DFT results

crystal	symmetry	system	method	remark	result
Sr$_{2}$ScNbO$_{6}$	P2$_{1}$/c	(001) surface plane	r²SCAN	from the mean of two faces 1.9 eV apart; about 1.5 eV more on a face of like energy	χ (semilocal DFT) 1.65 eV; semilocal IP 5.24 eV
Ag24Mg7VF48	P-1	-	r²SCAN	-	mean atomic volume 13.3 Å3/atom
SmLuO$_{3}$	Pnma	-	r²SCAN	-	formation energy from the elements -3.77 eV per atom
InGaBr$_{4}$	P2/c	-	HSE06 with spin-orbit coupling where it matters, averaged at 300 K, over all directions	-	direction-averaged hole mass from HSE06 2.09 m₀